{"compound": "CsHgScSe3", "space_group": "Cmcm", "method": "r2SCAN+SOC", "valence-band spin-splitting energy [meV]": 0.00, "α (VB spin splitting) [eV Å]": 0.00, "conduction-band spin splitting [meV]": 0.00, "conduction-band spin-splitting coefficient α [eV Å]": 0.00}
{"compound": "SrCu2TiS4", "space_group": "I222", "method": "r2SCAN+SOC", "valence-band spin-splitting energy [meV]": 0.00, "α (VB spin splitting) [eV Å]": 0.11, "conduction-band spin splitting [meV]": 0.00, "conduction-band spin-splitting coefficient α [eV Å]": 0.06}
{"compound": "triclinic C6H9ClN4O5", "space_group": "P-1", "method": "r2SCAN+SOC", "valence-band spin-splitting energy [meV]": 0.00, "α (VB spin splitting) [eV Å]": 0.00, "conduction-band spin splitting [meV]": 0.00, "conduction-band spin-splitting coefficient α [eV Å]": 0.00}
{"compound": "orthorhombic fluorosulphuric acid", "space_group": "P212121", "method": "r2SCAN+SOC", "valence-band spin-splitting energy [meV]": 0.00, "conduction-band spin splitting [meV]": 0.00}
{"compound": "orthorhombic cesium rubidium bromide Cs2RbBr3", "space_group": "Immm", "method": "r2SCAN+SOC", "valence-band spin-splitting energy [meV]": 0.00, "α (VB spin splitting) [eV Å]": 0.00, "conduction-band spin splitting [meV]": 0.00, "conduction-band spin-splitting coefficient α [eV Å]": 0.00}
{"compound": "orthorhombic KBeP3O9", "space_group": "P212121", "method": "r2SCAN+SOC", "valence-band spin-splitting energy [meV]": 0.00, "conduction-band spin splitting [meV]": 0.00}
{"compound": "monoclinic C9H14Br2N4", "space_group": "P21/m", "method": "r2SCAN+SOC", "valence-band spin-splitting energy [meV]": 0.00, "α (VB spin splitting) [eV Å]": 0.00, "conduction-band spin splitting [meV]": 0.00, "conduction-band spin-splitting coefficient α [eV Å]": 0.00}
{"compound": "C18H26MgN8O10S2", "space_group": "P-1", "method": "r2SCAN+SOC", "valence-band spin-splitting energy [meV]": 0.00, "α (VB spin splitting) [eV Å]": 0.00, "conduction-band spin splitting [meV]": 0.00, "conduction-band spin-splitting coefficient α [eV Å]": 0.00}